Computed values

InAlS3 [R32]; PBE+D3; E_f: -0.88 eV atom⁻¹
GeAs2S2Te2 [No. 44]; PBE; E_f: 0.03 eV atom⁻¹
HfZrO4 (hafnium zirconate) [No. 88]; PBE0@PBE; calculated minimum direct band gap: 7.038 eV
TiFe2SrO6 [No. 155]; rigid-ion Morse (force field); mean atomic volume: 11.4 Å3/atom